DFT results

Within DFT-LDA, wurtzite-derived cadmium germanium nitride(010) (13.7 Å thick layer) (remark: doubtful: it includes the strain energy of another functional's geometry) is found to have a surface energy of 1.78 J/m2. InNp₂Rh₂(100) [P4/mbm, #127] (3.7 Å thick layer) was studied in HISS (remark: doubtful: it includes the strain energy of another functional's geometry), where its surface energy equals 0.92 J/m2. Within DFT (PBEsol), Pt₃Rh₂(110) [I4/mmm, #139] (5.8 Å thick layer) is found to have a surface energy of 2.45 J/m2. Within DFT (PBEsol), Al₂As₃B₃Sb₂(010) [Imm2, #44] (7.5 Å thick layer) (remark: doubtful: the cells may differ in a second way, such as a distortion that only some of them made, so their differences needn't come from the stated change) is found to have a surface energy of 0.73 J/m2. The (110) surface of Ti2MoSb [P4/mmm] (7.2 Å film) was studied in r2SCAN+SOC, where its surface energy equals 1.37 J/m2. CoPt₂(100) [I4/mmm, #139] (5.4 Å thick layer) was studied in HSE06 hybrid DFT (remark: doubtful: it includes the strain energy of another functional's geometry), where its surface energy equals 2.01 J/m2. AsPd₂Se(001) [P2₁/c, #14] (14.2 Å thick layer) was studied in AM05 (remark: doubtful: it includes the strain energy of another functional's geometry), where its surface energy equals 0.95 J/m2. The (110) surface of IrRhCoAl3 [P4mm] (4.2 Å film) was studied in HSEsol (remark: doubtful: it includes the strain energy of another functional's geometry), where its surface energy equals 2.32 J/m2. Ga₂O₇Ti₂(010) [P2₁/c, #14] (4.9 Å thick layer) was studied in HSEsol (remark: doubtful: it includes the strain energy of another functional's geometry), where its surface energy equals 0.80 J/m2. Within HISS, Al₄CoCu₂(110) [C2/m, #12] (7.9 Å thick layer) (remark: doubtful: it includes the strain energy of another functional's geometry) is found to have a surface energy of 1.18 J/m2. chromium diphosphide(100) [C2/m, #12] (17.6 Å thick layer) was studied in PET-OMat-S (machine-learned potential), where its surface energy equals 1.27 J/m2. Ir₂MoTi₃(100) [Cmmm, #65] (8.7 Å thick layer) was studied in DFT-LDA (remark: doubtful: it includes the strain energy of another functional's geometry), where its surface energy equals 3.01 J/m2. The (100) surface of BaRhGe3 [I4mm] (9.0 Å film) was studied in r2SCAN+D3(BJ)-ATM, where its surface energy equals 0.99 J/m2. Within HSE06 hybrid DFT, AsIn₃NSb(010) [Cm, #8] (6.1 Å thick layer) (remark: doubtful: it includes the strain energy of another functional's geometry) is found to have a surface energy of 0.49 J/m2. Within r2SCAN meta-GGA, the (001) surface of α-TeVO4 [P21/c] (6.0 Å film) is found to have a surface energy of 0.51 J/m2. Within SevenNet-l3i5 (machine-learned potential), Ni₅Pt₄(110) [C2/m, #12] (6.7 Å thick layer) is found to have a surface energy of 2.18 J/m2.